| Formula | Case | Method | Result |
|---|---|---|---|
| second transition state in the aqueous cleavage of the Si-H bond of SiH(SiH3)2-H (a cluster model of silicon) by water | 6 further explicit waters, in pure water, associative path; at this point: Si-H breaks and 2 H transfers | B3LYP-D4/C-PCM | Si–H distance to the leaving group 1.841 angstrom; imaginary frequency (absolute value) 601 cm-1 |
| transition state in the aqueous cleavage of the Si-H bond of SiH(GeH3)2-H (a cluster model of SiGe) by water (helped by H3PO4) | 3 further explicit waters, etchant at 1 mol/L, direct path with no adduct; at this point: Si-O forms, Si-H breaks and 4 H transfers | B3LYP-D4/C-PCM | Si–H distance to the leaving group 1.722 angstrom; imaginary frequency (absolute value) 861 cm-1; internuclear distance of the nascent Si–O bond 1.975 angstrom; angle between the forming bond and the leaving-group bond 175 deg |
| protolytic elimination of CH$_{3}$OH from SiH$_{2}$(OCH$_{3}$)$_{2}$ + H$_{2}$ to form SiH$_{3}$OCH$_{3}$ in the gas phase | - | ωB97X-D3(BJ) | d(Si–H) of the new bond in the first product 1.48 angstrom; Si–H Mayer bond order in the first product (new bond) 0.96; first product's Hirshfeld charge on silicon 0.38 e; new H–O bond length in the second product 0.96 angstrom; second-product Mayer bond order for the newly created H–O bond 0.98 |
| the reactant complex of the gas-phase oxidative addition Ru(acac)2(CO) + SiH2Cl2 → RuH(SiHCl2)(acac)2(CO) | singlet; acac: acetylacetonate | ωB97X-D3(BJ) | d(Si–H) for the bond broken by the reaction 1.46 angstrom; Si–H Mayer BO (bond cleaved in the reaction) 0.95; d(Ru–Si) for the bond formed by the reaction 3.52 angstrom; Mayer bond order for the ruthenium–silicon bond established in the course of the reaction 0.00; d(Ru–H) for the bond formed by the reaction 3.45 angstrom; Mayer bond order for the ruthenium–hydrogen bond established in the course of the reaction 0.00 |
| first transition state in the aqueous oxidation of the Si-H bond of Si(GeH3)3-H (a cluster model of SiGe) by ClO⁻ | 3 further explicit waters, etchant at 1 mol/L, multistep oxidation; at this point: Si-O forms | B3LYP-D4/C-PCM | Si–H distance to the leaving group 1.485 angstrom; imaginary frequency (absolute value) 83 cm-1; internuclear distance of the nascent Si–O bond 2.228 angstrom; angle between the forming bond and the leaving-group bond 81 deg |
| pre-reactive complex for the oxidative addition reaction Pt(CH$_{3}$)$_{2}$ + SiHCl$_{3}$ → PtH(SiCl$_{3}$)(CH$_{3}$)$_{2}$ in the gas phase | spin-zero state | ωB97X-D3(BJ) | d(Si–H) for the bond broken by the reaction 1.47 angstrom; Si–H Mayer BO (bond cleaved in the reaction) 0.93; d(Pt–Si) for the bond formed by the reaction 2.42 angstrom; Mayer bond order for the platinum–silicon bond established in the course of the reaction 0.58; d(Pt–H) for the bond formed by the reaction 2.96 angstrom; Mayer bond order for the platinum–hydrogen bond established in the course of the reaction 0.00 |